When LaZnSn in P-6m2 is calculated with DFT (r2SCAN), the r2SCAN resistivity of a square wire of width 8 nm at 300 K is 150.7 μΩ·cm.
When RhCaSrH₆ in F4̄3m is calculated with DFT (r2SCAN), the r2SCAN resistivity of a square wire of width 8 nm at 300 K is 47.1 μΩ·cm.
When YSiH in Cmcm is calculated with DFT (r2SCAN), the r2SCAN resistivity of a square wire of width 8 nm at 300 K is 32.5 μΩ·cm.
When Pd₃Zr in Pm3̄m is calculated with DFT (r2SCAN), the r2SCAN resistivity of a square wire of width 8 nm at 300 K is 53.5 μΩ·cm.
We ran DFT (r2SCAN) on B2 AlIr and found that its r2SCAN resistivity of a square wire of width 8 nm at 300 K is 40.0 μΩ·cm.
When Pt3HgGa2 in P6/mmm is calculated with DFT (r2SCAN), the r2SCAN resistivity of a square wire of width 8 nm at 300 K is 10.4 μΩ·cm.
When Sn₂Pd₂Mg in P3̄m1 is calculated with DFT (r2SCAN), the r2SCAN resistivity of a square wire of width 8 nm at 300 K is 20.6 μΩ·cm.
We ran DFT (r2SCAN) on Sn₃Zr₆HfB₈ in P6̄m2 and found that its r2SCAN resistivity of a square wire of width 8 nm at 300 K is 24.8 μΩ·cm.
When RbPd5TlTe2 in P4/mmm is calculated with DFT (r2SCAN), the r2SCAN resistivity of a square wire of width 8 nm at 300 K is 29.5 μΩ·cm.
When ScPd3H in Pm-3m is calculated with DFT (r2SCAN), the r2SCAN resistivity of a square wire of width 8 nm at 300 K is 63.7 μΩ·cm.
When AlPdLi₂ in F4̄3m is calculated with DFT (r2SCAN), the r2SCAN resistivity of a square wire of width 8 nm at 300 K is 18.9 μΩ·cm.
When TiAl3-type Ga₃Ta is calculated with DFT (r2SCAN), the r2SCAN resistivity of a square wire of width 8 nm at 300 K is 67.8 μΩ·cm.
We ran DFT (r2SCAN) on Au₂SrSi₂ in I4/mmm and found that its r2SCAN resistivity of a square wire of width 8 nm at 300 K is 27.0 μΩ·cm.
We ran DFT (r2SCAN) on In₂Zr in I4₁/amd and found that its r2SCAN resistivity of a square wire of width 8 nm at 300 K is 48.1 μΩ·cm.
We ran DFT (r2SCAN) on BeRh₂Ge in Fm3̄m and found that its r2SCAN resistivity of a square wire of width 8 nm at 300 K is 42.9 μΩ·cm.
When Rh₂MgSi in Fm3̄m is calculated with DFT (r2SCAN), the r2SCAN resistivity of a square wire of width 8 nm at 300 K is 40.2 μΩ·cm.
We ran DFT (r2SCAN) on Sn₂Pt₃Li in P6/mmm and found that its r2SCAN resistivity of a square wire of width 8 nm at 300 K is 8.7 μΩ·cm.
When Tc₂Ti₄C₅ in P3̄m1 is calculated with DFT (r2SCAN), the r2SCAN resistivity of a square wire of width 8 nm at 300 K is 78.6 μΩ·cm.
We ran DFT (r2SCAN) on IrRa₂H₄ in I4/mmm and found that its r2SCAN resistivity of a square wire of width 8 nm at 300 K is 39.5 μΩ·cm.
When CsCo2As2 in I4/mmm is calculated with DFT (r2SCAN), the r2SCAN resistivity of a square wire of width 8 nm at 300 K is 28.8 μΩ·cm.
We ran DFT (r2SCAN) on In₂CdY in P4/mmm and found that its r2SCAN resistivity of a square wire of width 8 nm at 300 K is 28.1 μΩ·cm.
We ran DFT (r2SCAN) on KRhAs in P4/nmm and found that its r2SCAN resistivity of a square wire of width 8 nm at 300 K is 42.4 μΩ·cm.
When Al₃Ga₂IrTh₃ in P6̄2m is calculated with DFT (r2SCAN), the r2SCAN resistivity of a square wire of width 8 nm at 300 K is 51.3 μΩ·cm.
We ran DFT (r2SCAN) on GaZnY in P6₃mc and found that its r2SCAN resistivity of a square wire of width 8 nm at 300 K is 48.1 μΩ·cm.